Simulation summary

Calculations on ScFe4Ru in F-43m with r2SCAN meta-GGA yield a states at the Fermi level per eV per atom of its element (Sc 3d) of 0.17, a states at the Fermi level per eV per atom of its element (Fe 3d) of 0.095 and a states at the Fermi level per eV per atom of its element (Ru 4d) of 0.29.
With r2SCAN meta-GGA, we obtain for La5Au2Zn in I4/mcm a states at the Fermi level per eV per atom of its element (La 5d) of 1.14, a states at the Fermi level per eV per atom of its element (La 4f) of 0.13, a states at the Fermi level per eV per atom of its element (Au 5d) of 0.11 and a states at the Fermi level per eV per atom of its element (Zn 3d) of 0.014.
Calculations on NiZnSn in F-43m with r2SCAN meta-GGA yield a states at the Fermi level per eV per atom of its element (Ni 3d) of 0.44, a states at the Fermi level per eV per atom of its element (Zn 3d) of 0.013, a states at the Fermi level per eV per atom of its element (Sn 5s) of 0.055 and a states at the Fermi level per eV per atom of its element (Sn 5p) of 0.50.
Calculations on Nb2WCr in P4/mmm with r2SCAN meta-GGA yield a states at the Fermi level per eV per atom of its element (Nb 4d) of 0.56, a states at the Fermi level per eV per atom of its element (W 5d) of 0.77 and a states at the Fermi level per eV per atom of its element (Cr 3d) of 1.04.
With r2SCAN meta-GGA, we obtain for Ni2Zn13 in P-1 a states at the Fermi level per eV per atom of its element (Ni 3d) of 0.40 and a states at the Fermi level per eV per atom of its element (Zn 3d) of 0.006.
Calculations on Y4Ni3Rh in Pmm2 with r2SCAN meta-GGA yield a states at the Fermi level per eV per atom of its element (Y 4d) of 0.70, a states at the Fermi level per eV per atom of its element (Ni 3d) of 0.40 and a states at the Fermi level per eV per atom of its element (Rh 4d) of 0.28.
Calculations on MnIr3Al2 in P4/mmm with r2SCAN meta-GGA yield a states at the Fermi level per eV per atom of its element (Mn 3d) of 0.21, a states at the Fermi level per eV per atom of its element (Ir 5d) of 0.25 and a states at the Fermi level per eV per atom of its element (Al 3p) of 0.073.
With r2SCAN meta-GGA, we obtain for HfPd9Sb2 in P4/mmm a states at the Fermi level per eV per atom of its element (Hf 5d) of 0.39, a states at the Fermi level per eV per atom of its element (Pd 4d) of 0.36, a states at the Fermi level per eV per atom of its element (Sb 5s) of 0.037 and a states at the Fermi level per eV per atom of its element (Sb 5p) of 0.97.
Calculations on Ti6ZnAs2 in P-62m with r2SCAN meta-GGA yield a states at the Fermi level per eV per atom of its element (Ti 3d) of 0.98, a states at the Fermi level per eV per atom of its element (Zn 3d) of 0.063, a states at the Fermi level per eV per atom of its element (As 4s) of 0.007 and a states at the Fermi level per eV per atom of its element (As 4p) of 0.064.
With r2SCAN meta-GGA, we obtain for Y2Ir3ZnGa4 in P-4m2 a states at the Fermi level per eV per atom of its element (Y 4d) of 0.57, a states at the Fermi level per eV per atom of its element (Ir 5d) of 0.51, a states at the Fermi level per eV per atom of its element (Zn 3d) of 0.020, a states at the Fermi level per eV per atom of its element (Ga 4s) of 0.041 and a states at the Fermi level per eV per atom of its element (Ga 4p) of 0.38.
Calculations on La6CuIn2 in P-62m with r2SCAN meta-GGA yield a states at the Fermi level per eV per atom of its element (La 5d) of 0.89, a states at the Fermi level per eV per atom of its element (La 4f) of 0.11, a states at the Fermi level per eV per atom of its element (Cu 3d) of 0.070, a states at the Fermi level per eV per atom of its element (In 5s) of 0.044 and a states at the Fermi level per eV per atom of its element (In 5p) of 0.59.
With r2SCAN meta-GGA, we obtain for CeRh2Sn2 in P4/nmm a states at the Fermi level per eV per atom of its element (Ce 5d) of 0.71, a states at the Fermi level per eV per atom of its element (Ce 4f) of 0.48, a states at the Fermi level per eV per atom of its element (Rh 4d) of 0.48, a states at the Fermi level per eV per atom of its element (Sn 5s) of 0.043 and a states at the Fermi level per eV per atom of its element (Sn 5p) of 0.40.
Calculations on MnPd6Cu in Fm-3m with r2SCAN meta-GGA yield a states at the Fermi level per eV per atom of its element (Mn 3d) of 0.15, a states at the Fermi level per eV per atom of its element (Pd 4d) of 1.11 and a states at the Fermi level per eV per atom of its element (Cu 3d) of 0.20.
With r2SCAN meta-GGA, we obtain for In5Sn4Bi in P4/mmm a states at the Fermi level per eV per atom of its element (In 5s) of 0.14, a states at the Fermi level per eV per atom of its element (In 5p) of 0.26, a states at the Fermi level per eV per atom of its element (Sn 5s) of 0.079, a states at the Fermi level per eV per atom of its element (Sn 5p) of 0.45, a states at the Fermi level per eV per atom of its element (Bi 6s) of 0.033 and a states at the Fermi level per eV per atom of its element (Bi 6p) of 0.58.
With r2SCAN meta-GGA, we obtain for Hf5ZrRu4 in P4/mmm a states at the Fermi level per eV per atom of its element (Hf 5d) of 0.34, a states at the Fermi level per eV per atom of its element (Zr 4d) of 0.79 and a states at the Fermi level per eV per atom of its element (Ru 4d) of 0.14.
With r2SCAN+rVV10, we obtain for La3MgO in Pm-3m a states at the Fermi level per eV per atom of its element (La 5d) of 0.91, a states at the Fermi level per eV per atom of its element (La 4f) of 0.090 and a states at the Fermi level per eV per atom of its element (O 2p) of 0.027.
With r2SCAN+rVV10, we obtain for CdSnBi2 in I-42d a states at the Fermi level per eV per atom of its element (Cd 4d) of 0.002, a states at the Fermi level per eV per atom of its element (Sn 5s) of 0.007, a states at the Fermi level per eV per atom of its element (Sn 5p) of 0.014, a states at the Fermi level per eV per atom of its element (Bi 6s) of 0.002 and a states at the Fermi level per eV per atom of its element (Bi 6p) of 0.062.
Calculations on TaV4Ru5 in P4/mmm with r2SCAN meta-GGA yield a states at the Fermi level per eV per atom of its element (Ta 5d) of 0.58, a states at the Fermi level per eV per atom of its element (V 3d) of 1.31 and a states at the Fermi level per eV per atom of its element (Ru 4d) of 0.53.
With r2SCAN+rVV10, we obtain for La6BiSb2Se3 in C2/m a states at the Fermi level per eV per atom of its element (La 5d) of 0.64, a states at the Fermi level per eV per atom of its element (La 4f) of 0.13, a states at the Fermi level per eV per atom of its element (Bi 6s) of 0.002, a states at the Fermi level per eV per atom of its element (Bi 6p) of 0.12, a states at the Fermi level per eV per atom of its element (Sb 5s) of 0.002 and a states at the Fermi level per eV per atom of its element (Sb 5p) of 0.096.
Calculations on V2WMo in P4/mmm with r2SCAN meta-GGA yield a states at the Fermi level per eV per atom of its element (V 3d) of 0.66, a states at the Fermi level per eV per atom of its element (W 5d) of 0.49 and a states at the Fermi level per eV per atom of its element (Mo 4d) of 0.48.
Calculations on HfTi5Fe6 in Cmmm with r2SCAN meta-GGA yield a states at the Fermi level per eV per atom of its element (Hf 5d) of 0.11, a states at the Fermi level per eV per atom of its element (Ti 3d) of 0.16 and a states at the Fermi level per eV per atom of its element (Fe 3d) of 0.11.
With r2SCAN meta-GGA, we obtain for Sc6CuSb2 in P-62m a states at the Fermi level per eV per atom of its element (Sc 3d) of 0.85, a states at the Fermi level per eV per atom of its element (Cu 3d) of 0.10, a states at the Fermi level per eV per atom of its element (Sb 5s) of 0.007 and a states at the Fermi level per eV per atom of its element (Sb 5p) of 0.062.
Calculations on Nb2CuGa in P4/mmm with r2SCAN meta-GGA yield a states at the Fermi level per eV per atom of its element (Nb 4d) of 0.70, a states at the Fermi level per eV per atom of its element (Cu 3d) of 0.11, a states at the Fermi level per eV per atom of its element (Ga 4s) of 0.006 and a states at the Fermi level per eV per atom of its element (Ga 4p) of 0.16.
With r2SCAN meta-GGA, we obtain for Ag3ZnGa12 in P4/mmm a states at the Fermi level per eV per atom of its element (Ag 4d) of 0.070, a states at the Fermi level per eV per atom of its element (Zn 3d) of 0.011, a states at the Fermi level per eV per atom of its element (Ga 4s) of 0.13 and a states at the Fermi level per eV per atom of its element (Ga 4p) of 0.28.